We ran r²SCAN+rVV10 on Cu2HgSnSe4 [Pmn21] and found that its ratio of bulk modulus to shear modulus is 3.00, its v$_l$ is 3.73 km/s, its shear sound velocity is 1.79 km/s, its average elastic wave velocity v$_m$ is 2.01 km/s, its Debye temperature θ$_D$ is 207 K and its minimum phonon thermal conductivity is 0.48 W m⁻¹ K⁻¹.

When LaPdPtSi [#129] is calculated with r²SCAN, the n(Pt 5d) per atom summed over filled states is 9.0, the DOS-weighted average of E − E$_F$ over occupied Pt 5d states is -3.38 eV, the n(Si 3p) per atom summed over filled states is 2.7 and the DOS-weighted average of E − E$_F$ over occupied Si 3p states is -3.83 eV.